First-principles data

We ran HSE06 + Boltzmann transport with a constant mean free path on PbZn5La2 (Cmcm, orthorhombic) (r2SCAN cell and atomic positions, with b > c > a) (remark: not checked against measurements) and found that its three-axis-averaged transverse orbital Δρ/ρ(0) at Bℓ = 100 T nm (ℓ the mean free path) is 2.6 %, its three-axis-averaged transverse orbital Δρ/ρ(0) at Bℓ = 1000 T nm (ℓ the mean free path) is 70 %, its relative resistivity change from orbital motion in a longitudinal magnetic field, averaged over three axes at Bℓ = 100 T nm is 1.5 % and its relative resistivity change from orbital motion in a longitudinal magnetic field, averaged over three axes at Bℓ = 1000 T nm is 36 %.
When Au on Ge's site in zinc-blende GeSi (F-43m) is calculated with hybrid DFT (HSE06), the ZPL position for electron capture by a center of charge 0 is 0.61 eV.
We ran DD-RSH-CAM on the point defect Ni_i in cubic TiSrO3 (remark: a lower state may be missing; a further charge may be stable; this method missed its lab check) and found that its upper limit of the stable charge-state range is 4 e and its q_min (lowest stable charge state) is 0.00 e.
When a Zn atom (neighbours O at 1.98, 1.99, 2.09, 2.10 and 2.11 Å; nearest metal Zn at 2.86 Å; 4.25 Å from the defect) at an O vacancy holding two H (charge +1; as two H on metals; the missing O was bonded to 3 In; nearest metals In at 2.1 Å, In at 2.1 Å, In at 2.2 Å, Zn at 3.3 Å and Zn at 3.4 Å) in amorphous In-Zn oxide (In:Zn = 5:1) is calculated with DFT (r2SCAN) (remark: a learned potential made the glass; the structure isn't a minimum in HSE06; this form is never the stable one in HSE06), the integrated s spin density within the atom's PAW sphere is -0.005 electrons, the atomic p spin population (PAW sphere) is 0.000 electrons and the d contribution to the atomic spin moment inside the PAW sphere is 0.032 electrons.